DFT results

We ran MACE-MPA-0 (machine-learned potential) on an As atom occupying a Si lattice site in TiSi in Cmmm (+0.8% biaxial strain in the (010) plane, 1/16 doping) and found that its substitution energy is 0.38 eV. We ran PBE on B2AlAsSb2 in P3m1 (remark: doubtful: it includes the strain energy of another functional's geometry) and found that its E_form is 0.16 eV per atom. We ran PBEsol on Li2TaNbO6 in I4mm (remark: doubtful) and found that its electron band mass is 0.47 m_0. We ran PBE on the (11-20) face of GeC in R-3m (film 6.5 angstroms in thickness) and found that its computed bandgap energy is 0.00 eV. We ran PBEsol on Ta substituting for Zr (6-fold site) in Zr2SSe2Te in P3m1 (1 in 8) (remark: doubtful: it includes the strain energy of another functional's geometry) and found that its substitution energy is 1.48 eV. We ran r²SCAN+rVV10 on a nanosheet of GeCrTe3 in R-3 (1-layer slab) and found that its ionization potential is 5.16 eV. When Al4PAs2Sb in Pmm2 is calculated with PBE, the longitudinal sound velocity vl (polycrystalline) is 5.750 km/s, the transverse sound velocity vt of the polycrystalline aggregate is 3.298 km/s and the Debye temperature from elastic wave velocities is 376.4 K. We ran r²SCAN on the (101) surface of FeSn2 in I4/mcm (6.1 Å film) (remark: not the ground state) and found that its net magnetization is 0.78 Bohr magnetons per atom. When the (0001) face of WPb2 in P6222 (film 10.1 angstroms in thickness) is calculated with PBEsol, the density of states within about 0.2 eV of the Fermi energy is 0.850 states/eV per atom. We ran PET-MAD-S 1.6 (machine-learned potential) on K2RbAu3Sb2 in R3m and found that its polycrystalline shear modulus in the Voigt-Reuss-Hill approximation is 7.86 GPa, its Young's modulus (Voigt–Reuss–Hill average) is 21.16 GPa, its Γ-point frequency of the computational cell's topmost phonon branch is 185.8 1/cm, its alloy formation enthalpy from the R-3m parent compounds Rb3Au3Sb2 and K3Au3Sb2 is 10.77 meV atom⁻¹, its νH is 0.345 and its longitudinal sound velocity vl (polycrystalline) is 2.257 km/s. We ran PBE on the (110) face of TiCoCuAl in P4mm (film 4.0 angstroms in thickness) (remark: doubtful: it includes the strain energy of another functional's geometry) and found that its γ_surf is 1.57 J/m². When Zn2Cd2Se2STe in Pmm2 is calculated with r²SCAN, the crystal density is 5.337 g/cc, the mean nearest-neighbor separation is 2.498 Å, the lattice parameter along the a axis is 4.184 Å, the unit cell dimension b is 8.368 Å, the unit-cell parameter c is 5.983 Å and the average distance from Cd to its 4 nearest neighbors is 2.659 Å. We ran PBE on a film with its surfaces parallel to the (010) planes of CoMnP2 (with a thickness of about 10 Å, orientation given in the ordered crystal's own axes) (remark: doubtful: a missing or small moment may come from starting with too little spin, or none) and found that its electron work function is 4.89 eV. When the (111) surface of Li2O in Fm-3m (8.0 Å film) is calculated with PBE, the γ_surf is 0.53 J/m². We ran PBE on LiAlSi in P4/nmm and found that its density of states within about 0.2 eV of the Fermi energy is 0.160 states/eV per atom. We ran rev-vdW-DF2 on GeSb2SeTe3 in R3m and found that its volume is 29.8 A^3/atom. When a nanosheet of Sn4SSe7 in Pm (layer count 2) is calculated with r²SCAN+D3(BJ)-ATM (remark: doubtful), the CBM depth below vacuum is 5.33 eV. We ran PBEsol on the (110) face of MgCdTe2 in I-42d (film 6.9 angstroms in thickness) and found that its CBM depth below vacuum is 3.60 eV. In experiments on Mg0.5Zn0.5O (alloy), the band gap is 4.5 eV (film). When a neutral Mg vacancy defect (site 2 of 3) in MgZnO2 in P3m1 (36 atoms per supercell) is calculated with WC (remark: doubtful: the moment doesn't fit the electron count, so bands are partly filled on this k-mesh), the computed widest DOS gap near the Fermi level EF is 1.730 eV and the computed HOMO-LUMO gap is 0.000 eV. We ran PBE on Li2Al2Si3GeO12 in P1 and found that its crystal density is 3.356 g/cc, its mean nearest-neighbor separation is 1.712 Å, its lattice parameter along the a axis is 5.324 Å, its unit cell dimension b is 6.422 Å, its unit-cell parameter c is 6.505 Å and its average distance from Ge to its 4 nearest neighbors is 1.758 Å. When a neutral O vacancy defect (next to 2 Sn) in Ba2TiSnO6 in Amm2 (30-atom cell, chemical potentials of the pure elements) is calculated with WC (remark: doubtful: it includes the strain energy of another functional's geometry), the defect formation enthalpy ΔHf is 3.94 eV. When the (100) face of BaFe2S4 in I4/m (film 3.6 angstroms in thickness) is calculated with r²SCAN (remark: doubtful: it includes the strain energy of another functional's geometry), the γ_surf is 0.32 J/m². When neutral Si on the Ge site in Sn2GeSiO8 in P2/m (48-atom cell, chemical potentials of the pure elements) is calculated with MACE-MPA-0 (machine-learned potential), the defect formation enthalpy ΔHf is -2.54 eV. We ran r²SCAN on the (11-20) face of CoPdNi in P3m1 (film 6.6 angstroms in thickness) and found that its density of states within about 0.2 eV of the Fermi energy is 0.767 states/eV per atom, its spin polarization ratio near the Fermi energy is -63.66 % and its highest spin magnetic moment among all atomic sites is 2.162 μ_B. When a neutral Pd vacancy in PtPdSi in I-4m2 (24-atom cell, from the pure elements) is calculated with MACE-MPA-0 (machine-learned potential) (remark: doubtful), the defect formation enthalpy ΔHf is 1.40 eV. We ran MACE-MPA-0 (machine-learned potential) on the (110) face of CoNiSi4 in I41/amd (film 7.5 angstroms in thickness) and found that its γ_surf is 1.40 J/m². As measured, AgBr (Fm-3m) has an electronic permittivity of 4.6 (from n squared) and a refractive index of 2.2 (mid-IR optics). When rock-salt AgBr in Fm-3m is calculated with r²SCAN, the one-third of the trace of the high-frequency dielectric tensor is 5.224, the mean long-wavelength refractive index is 2.286 and the double refraction (ne − no) is 0.000. We ran HSE06 on MoV3O8 in Cm and found that its highest spin magnetic moment among all atomic sites is 1.187 μ_B. When a nanosheet of BiSbS3 in C2/m (layer count 2) is calculated with HSEsol, the ionization potential is 6.23 eV. When the (11-20) surface of Y2In in P63/mmc (5.3 Å film) is calculated with PBEsol, the mean nearest-neighbor separation is 3.176 Å, the film thickness (nucleus to nucleus) is 3.254 Å and the smallest interatomic separation is 3.129 Å. When a neutral Sb vacancy defect (3-fold site) in a sheet of Sb2STe2 (35-atom cell, chemical potentials of the pure elements) is calculated with PBEsol, the defect formation enthalpy ΔHf is 1.43 eV. We ran LDA on a P atom occupying a S lattice site in Mo2SSe3 in P3m1 (on 1 of 4 sublattice sites) (remark: doubtful: it includes the strain energy of another functional's geometry) and found that its substitution energy is 1.58 eV.